Simulation summary

Task: estimate the r2SCAN+rVV10 result for TiO2 (anatase, 16 f.u.) with Ti partially replaced by 1 Y and 1 Sb (lowest-energy configuration found, zero stress, space group C2, axes of the ideal anatase cell with a ≤ b) (remark: not checked against measurements).
Answer: a 3.809 Å, length of lattice vector b 3.809 Å, unit cell parameter c 9.722 Å, cell volume per formula unit 35.26 Å³ and largest deviation of α, β or γ from 90° 0.1 degrees

Task: estimate the rev-vdW-DF2 result for the surface reaction AlH(CH3)2(ads) → Al(CH3)2(ads) + H(ads) on Al/Co-terminated CoAl(110) initially covered with CH2CHCH2 at 3.3 per nm² (A = 0.91 nm²) (remark: this method puts whole depositions too far uphill).
Answer: reaction energy with each species adsorbed separately -0.24 eV

Task: estimate the r2SCAN+rVV10 result for a Cl atom (bonded to Cl, and to O of the surface) of intact adsorbed Cl2 on hydroxylated wurtzite ZnO(0001) (5.6 bridging OH/nm²) (adsorbed at a surface density of 0.92 × 10¹⁴ per cm²) (remark: the slab has an unscreened polarization field; partly dissociated, with a bond stretched by over 18%; at best metastable, as a reacted form is lower; a bond of the surface opens).
Answer: Cl-Cl bond distance 2.38 Å, Cl(adsorbate)-O(surface) bond distance 1.94 Å and perpendicular height above the outermost heavy atom of the adsorbate-free substrate 1.0 Å

Task: estimate the DD-r2SCAN result for a complex of oxygen-site nitrogen and indium-site tin (N_O–Sn_In) in monoclinic indium gallium zinc oxide InGaZnO4 [P2/m] (In and O sites in an ordered cation arrangement, the In site with 6 O neighbours (mean distance 2.19 Å), the O site with 3 In + 1 Zn (mean distance 2.12 Å), net moment of 2 μB in charge state +2 and 1 μB in charge state +1, taking the metastable configuration of charge state +1) (remark: one charge is never the lowest (negative U); the pair isn't bound at some charges; such values missed their lab check).
Answer: emission linewidth at 0 K for electron capture by the +2 charge state 0.48 eV

Task: estimate the optB88-vdW//rev-vdW-DF2 result for the reaction SiH3CH3* → CH3* + SiH3* on Ni/Si-terminated NiSi(111) precovered with 5.2 CH3 per nm² (A = 1.16 nm²) (remark: the same calculation in rev-vdW-DF2 missed its lab check on clean surfaces' barriers; the barrier may be too high, as the path starts above the reactants' lowest state; the layer rearranges into a higher form than its reference, and a lower one may exist).
Answer: activation energy from the adsorbed reactant 1.91 eV, transition-state energy relative to the separately adsorbed products 1.37 eV and energy of the activated complex relative to the reactant in the gas phase 1.55 eV

Task: estimate the DFT-r2SCAN result for near-interface In_Hf in an a-HfO2/a-InGaZnO4 stack (7-coordinated site (all O) in amorphous HfO2, 2.1 Å away from interface 1) (remark: one site in one model; shallow levels aren't counted).
Answer: stable charge state q at EF = EV (amorphous InGaZnO4) 1 e and stable charge state at the CBM of amorphous InGaZnO4 -1 e

Q: What does PBEsol at r2SCAN's lattice give for a complex of indium-site silicon and a native oxygen interstitial (Si_In–O_i) in c-In2O3 (charge -1, C1 symmetry, local vibrational mode: the 2nd highest of 6 found about its light atoms, mainly a stretch of O-Si) (remark: its lab check passed, but had no case like this; further local modes may be missing)?
A: The harmonic vibrational wavenumber is 884 1/cm.

Q: What does LAK on r2SCAN geometries give for heavily doped β-Ga2O3 (C2/m) in which Ti occupies 1.67% of the Ga positions (N_Ti = 6.3×10²⁰ cm⁻³) (dopants: neutral and periodic, site neighbors: 6 O, lattice: undoped r2SCAN, SOC: off) (remark: the same calculation in HSE06 missed its lab check; dopant states pin the Fermi level, so the carrier count is an estimate)?
A: The theoretical doping-induced band gap change between the host-like band edges is 0.055 eV.

Task: estimate the RPBE + defect scattering theory result for a complex of oxygen at an interstitial site and a vacant hafnium site (O_i–Va_Hf) in orthorhombic hafnium silicide HfSi2 [Cmcm] (remark: not checked against measurements; another form may be the real one; another form has nearly the same energy).
Answer: direction-averaged residual resistivity per atomic percent in the dilute limit 71.4 μΩ cm per at.%

Q: What does LAK on r2SCAN geometries give for an O atom (bonded to 2 In and 1 Ga; to 3 In and 1 Ga without the defect; 3.03 Å from the defect) at interstitial H (charge +1; as a hydroxyl; nearest metals Ga at 2.5 Å, In at 2.7 Å, In at 2.8 Å, Ga at 3.1 Å and In at 3.1 Å) in amorphous In-Ga mixed oxide with a molar In-to-Ga ratio of 2:1 (remark: such values missed their lab check; a learned potential made the glass; includes a lasting rearrangement of the glass)?
A: The ¹⁷O quadrupolar coupling constant C_Q is 4.71 MHz.

Task: estimate the DFT-r2SCAN result for silicon-site gold (Au_Si) in 3C-SiC [F-43m] (spin state with total moment 3 μB for defect charge 0 and 2 μB for defect charge -1) (remark: the spin is unsure; such values missed their lab check).
Answer: reorganization energy in charge state 0, from the optimized geometry of charge state -1 0.23 eV, Huang-Rhys parameter for charge state 0, from the relaxed geometry of charge state -1 4.9, effective phonon energy ħΩ in charge state 0, along the 0/-1 configuration coordinate 36 meV, reorganization energy in charge state -1, from the optimized geometry of charge state 0 0.23 eV, Huang-Rhys parameter for charge state -1, from the relaxed geometry of charge state 0 4.6 and effective phonon energy ħΩ in charge state -1, along the 0/-1 configuration coordinate 37 meV

Q: What does r2SCAN on r2SCAN+rVV10 geometries give for a surface In atom (bonded to 3 P, and to N of the adsorbate; 0.5 Å below the adsorbate-free surface's top heavy atom) beside intact adsorbed NH3 on InP(110) (clean surface) (adsorbed at a surface density of 0.68 × 10¹⁴ per cm²)?
A: The net Bader charge of the indium atom in the ground state is 1.00 e and the q_Bader(In) with the core hole (hole charge included) is 1.16 e.

Task: estimate the r2SCAN+rVV10 on rev-vdW-DF2 geometries result for an ordered monolayer of the alcohol C10H5F17O (R-OH → RO* + H*, R = 1H,1H,2H,2H-perfluorodecyl, H* on a surface anion) on bare tetragonal SrTiO3(001), SrO-ended (3.3 molecules per nm², 1 per cell) (remark: this kind of calculation missed its lab check; such changes were mostly too negative).
Answer: coating-induced vacuum level shift without band bending 2.51 eV

Task: estimate the DFT-r2SCAN result for vanadium-site iron (Fe_V) in trigonal vanadium nitride V2N [P-31m] (Δμi ≤ 0 and vacancy E_f ≥ 0 as the only bounds on the rich limits, no limits from other compounds) (remark: not checked against measurements).
Answer: Fe impurity formation energy in the V-rich limit, referenced to bulk Fe 1.83 eV and Fe impurity formation energy in the N-rich limit, referenced to bulk Fe 0.19 eV

Q: What does r2SCAN+rVV10 on r2SCAN geometries give for cleavage along a (111) plane doped with Cu at Rh sites in cubic Rh [Fm-3m] (1 Cu per 4 primitive in-plane unit cells (planar density 4.0 × 10¹⁴ cm⁻²), electrically neutral cell, fracture plane between layers initially 2.19 Å apart) (remark: the same calculation in r2SCAN missed its lab check; r2SCAN probably overstates the clean faces' magnetism)?
A: The segregation energy per Cu atom from the bulk to the relaxed fracture surface (negative for an embrittler) is -0.33 eV and the relative change in relaxed work of separation with respect to the pure crystal is -4.0 %.

Task: estimate the rev-vdW-DF2//r2SCAN+rVV10 result for the reaction HCl(g) → HCl(surface, split or whole) on a-SiO2 with free OH groups (restructured, HCl uptake of 2.8 molecules nm⁻²) (cell area 1.45 nm²) (remark: not checked against measurements; a rebuilt layer, which a real surface needn't reach; its edge-sharing tetrahedra may be unusually reactive; one patch of a glass that a learned potential made).
Answer: mean ΔE_rxn from zero up to this coverage -1.18 eV and incremental reaction energy, averaged from 1.4 per nm² up to this coverage -0.62 eV

Q: What does HISS + transition-state theory with a kT/h prefactor give for an O dangling bond (backed by one Si) near the interface of SiO2 on pseudomorphically strained Si0.75Ge0.25(110) lattice-matched to Si (5.7 Å into the amorphous SiO2 from interface 1, total charge 0, reaction: O-H + H′2 → O-H′ + HH′) (remark: one path at one site in one model; the same calculation in HSE06 missed its lab check)?
A: The log₁₀ of the forward reaction rate (s⁻¹) including zero-point energy at 125 °C is -24.5, the log₁₀ of the forward reaction rate (s⁻¹) including zero-point energy at 400 °C is -9.0, the decadic logarithm of the ZPVE-corrected rate constant of the reverse reaction in s⁻¹ at 125 °C is -24.5 and the decadic logarithm of the ZPVE-corrected rate constant of the reverse reaction in s⁻¹ at 400 °C is -9.0.

Q: What does HSE06+D3(BJ)//r2SCAN+rVV10 give for Co_2 on clean monoclinic ZrO2(-111) (lowest-energy structure found, unreacted with the surface) (remark: the same calculation in r2SCAN+rVV10 missed its lab check; rests on an intact structure that is metastable against reacting with the surface)?
A: The binding energy per atom relative to isolated adatoms (positive = bound) is 0.61 eV and the E_(N−1) + E1 − EN (adsorbed clusters and isolated adatom) is 1.21 eV.

Q: What does DFT-HSE06 give for Zn on Si's site next to interstitial F in diamond cubic Si [Fd-3m] (in its lowest form at each charge) (remark: it may have changed its form)?
A: The Ev-referenced 0/-1 charge-state transition energy at -2% biaxial strain in the (001) plane, most favourable orientation is 0.360 eV.

Task: estimate the r2SCAN on HSE06 geometries result for a complex of a substitutional carbon impurity and a substitutional nitrogen impurity (C_Ge–N_Ge) in Ge (at the measured lattice, charge -2, spin 1/2, about C1 symmetry, nucleus: C with 1 N at 1.24 Å and 2 Ge at 2.05 to 2.10 Å, part of the defect, 4.3 Å from the atom with the most spin) (remark: probably depends on the cell's size; in a test radical the isotropic part was over 25% off the all-electron value).
Answer: ¹³C Fermi contact term a 2.81 MHz and anisotropic ¹³C HFC A_aniso (A∥ = A_iso + 2A_aniso) -0.16 MHz

Task: estimate the r2SCAN+rVV10 result for initially bare Pd(111), after adsorbing 11.4 F per nm² (0.79 nm² cell) (remark: a rebuilt layer, which a real surface needn't reach; its electronic state is in doubt; r2SCAN+rVV10's magnetism here may be an artefact).
Answer: mean Bader charge of lifted surface Pd bonded to 4 F from the added atoms, before modification -0.04 e, mean Bader charge after the modification, lifted surface Pd bonded to 4 F of the added atoms 1.15 e, mean length before the modification step of the back bonds to palladium that remain intact, at a lifted surface palladium atom bonded to 4 of the added fluorine atoms 2.751 Å and average length of the intact Pd–Pd back bonds after surface modification, for a lifted surface Pd bonded to 4 added F 3.017 Å

Task: estimate the r2SCAN+rVV10 result for the band of the symmetric Ru-C stretch of CH bonded to two C and Ru (one mode per cell) at the reacting site after the step RuCp2 → Ru(C5H5)* + C5H5* on bare Cu(111) surface (simulation cell of 0.9 nm²) (remark: not checked against measurements; the product may have lower forms).
Answer: absolute IR intensity A per cell (E-field perpendicular to the surface) 2.0 km/mol

Task: estimate the G0W0@ωB97X-D3(BJ)//ωB97X-D3(BJ) result for gaseous SnCl2I2 (name: dichlorodiiodotin) (remark: not checked against measurements).
Answer: ionisation energy of occupied level 2, counted from the highest, degenerate levels grouped 10.7 eV, ionisation energy of occupied level 3, counted from the highest, degenerate levels grouped 11.4 eV, ionisation energy of occupied level 4, counted from the highest, degenerate levels grouped 12.1 eV, ionisation energy of occupied level 5, counted from the highest, degenerate levels grouped 12.1 eV, ionisation energy of occupied level 6, counted from the highest, degenerate levels grouped 13.2 eV and ionisation energy of occupied level 7, counted from the highest, degenerate levels grouped 13.7 eV

Q: What does r2SCAN on HSE06 geometries give for a complex of hafnium-site tungsten and hydrogen at an interstitial site (W_Hf–H_i) in ordered Hf0.5Zr0.5O2 [Pc] (polar orthorhombic phase, Hf and Zr in alternate (001) planes, charge -1, spin 1, about C1 symmetry, nucleus: Zr with 7 O at 2.04 to 2.26 Å, 3.41 Å from the atom with the most spin) (remark: not checked against measurements)?
A: The CQ(⁹¹Zr) is 22.3 MHz.

Q: What does LC-ωPBE-D3(BJ)/SMD//B3LYP-D4 give for the wet-etch step in which aqueous F⁻ breaks the Si-Ge bond of the SiGe cluster model SiH2F-GeH3 (3 extra explicit H2O, [etchant] = 1 M, associative pathway) (remark: this method missed its lab check; no saddle was found, so a constrained structure stands in for it)?
A: The Gibbs free energy of TS3 (Si-O bond formation) relative to the separated reactants at 25 °C is 58.2 kJ mol⁻¹.

Task: estimate the r2SCAN ΔSCF result for an O atom (neighbours Zn at 1.90 Å (which has 4 O), Ga at 1.91 Å (5 O), In at 2.16 Å (5 O); 2.44 Å from the defect) at interstitial H (charge -1; as H on metal; nearest metals In at 1.9 Å, Ga at 1.9 Å, Zn at 2.0 Å, Ga at 3.1 Å and Ga at 3.3 Å) in amorphous 1:3:2 indium-gallium-zinc oxide (remark: not checked against measurements; a learned potential made the glass; usually not the lowest form at this charge; without the cell's charged background, about 0.2 eV higher per unit of positive charge).
Answer: O 1s core-level shift (CLS) from the mean O binding energy in the pristine film -1.02 eV

Task: estimate the r2SCAN+rVV10 result for 1 Li_Mg + 1 F_O in 16-formula-unit rock-salt MgO (lowest-energy configuration found, relaxed to zero stress, space group I4mm) (remark: not checked against measurements).
Answer: O weight at the valence band maximum (VBM) 0.97, Mg contribution to the conduction band minimum 0.48 and O contribution to the conduction band minimum 0.47

Q: What does r2SCAN ΔSCF on r2SCAN+rVV10 geometries give for a surface Hf atom (bonded to 6 O, and to O of the adsorbate; 1.6 Å below the adsorbate-free surface's top heavy atom) beside the adsorbed product of the step O-AlMeCl* + H2O → O-AlCl(OH)* + CH4 (earlier: AlMe2Cl monomer binds at O-H and loses Me as CH4) on hydroxyl-covered monoclinic HfO2(-111) with OH densities of 2.3 nm⁻² (terminal) and 2.3 nm⁻² (bridging) (adsorbed at a surface density of 0.76 × 10¹⁴ per cm²) (remark: its lab check passed, but had no case like this; its calibration, in a metal, may not carry over; the product may have lower forms; less sure for a transition metal in a compound)?
A: The Hf 4f7/2 core-level binding energy (CLBE, from the surface's pre-adsorption vacuum level, aligned to one measured peak) is 21.55 eV.

Task: estimate the r2SCAN+rVV10 result for the band of the antisymmetric deformation of SiH3 bonded to Si (2 modes per cell) at the reacting site after the step SiH4(g) → SiH3* + H* (at the two atoms of one dimer (bare Si and bare Si)) on clean Si0.75Ge0.25(001)-(2×1) surface (simulation cell of 2.4 nm²) (remark: not checked against measurements; the product may have lower forms).
Answer: absolute IR intensity A per cell (E-field perpendicular to the surface) 4.4 km/mol

Q: What does HSE06 on r2SCAN geometries give for an O atom (bonded to 3 Ga; 2.59 Å from the defect) at interstitial H (charge -1; as a hydroxyl; nearest metals Ga at 2.4 Å, Ga at 2.5 Å, Ga at 2.6 Å, Ga at 2.6 Å and In at 2.8 Å) in amorphous In-Ga mixed oxide with a molar In-to-Ga ratio of 1:2 (remark: such values missed their lab check; a learned potential made the glass; metals trap two of the electrons, and in HSE06 such forms are almost never as stable as charge +1; includes a lasting rearrangement of the glass)?
A: The ¹⁷O quadrupolar coupling constant C_Q is 5.68 MHz.

Q: What does r2SCAN+rVV10 give for the reaction Si-O + HCl → Si-Cl + H-O of one molecule with one Si-O bond in amorphous SiOCN with 11% H (modelled as Si40O40N18C10H14) (at one 1.62 Å bond picked for a low transition state, with the attacked Si bonded to 3 O and 1 N, and the leaving O to 2 Si at an angle of 111° to the bond, in the product) (remark: the glass is a bond-switching model; the attacked bond doesn't fully break)?
A: The separation between the Si under attack and the departing O is 1.83 Å, the distance of the molecule's chlorine atom from the attacked silicon atom is 2.13 Å, the d(Cl_molecule–H_transferred) is 2.46 Å and the d(O_leaving–H_transferred) is 0.98 Å.

Task: estimate the r2SCAN+rVV10 result for the reaction O-H* + TiCl4 → O-TiCl3* + HCl (first ligand exchange) on TiN(111) terminated by a full O layer occupying the next N lattice sites, with one O in three bearing H (surface supercell of 0.93 nm²) (remark: this method missed its lab check on barriers; a structure isn't fully relaxed).
Answer: forward reaction barrier from the adsorbed state 0.55 eV, relative energy of the transition state (zero = separated reactants) -0.36 eV, reverse activation barrier measured from the adsorbed final state 0.32 eV and energetic span of the reaction path, desorption included (largest rise from any state to a later one) 0.63 eV